First-principles data

Formula; Case; Method; Remark; Result
α-CaF2; point defect Sb_Ca; r²SCAN; this charge state isn't settled; "nearest-neighbour Sb–F distance, charge state -2 2.17 Å; Δr(Sb) from the lattice site, q = -2 0.83 Å; nearest-neighbour Sb–F distance, charge state -3 2.31 Å; Δr(Sb) from the lattice site, q = -3 1.00 Å; nearest-neighbour Sb–Ca distance, charge state -4 3.07 Å; Δr(Sb) from the lattice site, q = -4 1.02 Å"
rutile MgF2; point defect Sb_Mg; HSE; -; "nearest-neighbour Sb–F distance, charge state -3 2.15 Å; Δr(Sb) from the lattice site, q = -3 1.12 Å"